Calculated properties

According to PBEsol+DMFT, a (010)-oriented surface of Cr5Al (Cmmm, no. 65) (12.1 Å slab) has a calculated band gap of 0.00 eV.
According to HSE06, a (100)-oriented surface of CaCo2Si2 (I4/mmm, no. 139) (11.5 Å slab) has a calculated band gap of 0.00 eV.
According to r2SCAN, the (11-20) surface of BaMoF6 (R-3m) (3.7 Å film) has a calculated band gap of 0.82 eV.
According to HSE06, a sheet of GeO (germanium monoxide) (Pca2_1, no. 29) (1 ML) has a calculated band gap of 4.32 eV.
According to HSE12s, Ba3SrPo4 (Pm-3m, no. 221) has a calculated band gap of 2.05 eV.
According to HSE06, WCrB2 (I41md) has a calculated band gap of 0.00 eV.
In the lab, Ti2Rh (phase not stated) shows a band gap of 0 eV (a metal, no gap). At the HSE06 level, Ti2Rh (I4/mmm, no. 139) shows a calculated band gap of 0.00 eV.
At the LDA level, a (11-20)-oriented surface of Sr2PdZn (R3m, no. 160) (6.6 Å slab) shows a calculated band gap of 0.00 eV.